Q: What does strained cells' stresses (r2SCAN+rVV10) give for Se3SnTl in P-1?
A: The longitudinal modulus M passed to AMSET is 35 GPa.

Q: What does r2SCAN+U give for Ca4Cu2O7 in P2_1/c?
A: The ρ_calc is 4.20 g cm⁻³ and the signed distance to the hull of all other phases (positive above) is 51 meV/atom.